Simulation summary

crystal & space group & method & density [g/cm³] & energy above competing phases [meV/atom] & cohesive energy [eV/atom] \\
\hline
magnesium thorium nitride MgThN$_{2}$ & R-3m, rhombohedral & r2SCAN & 8.00 & 141 & 5.62 \\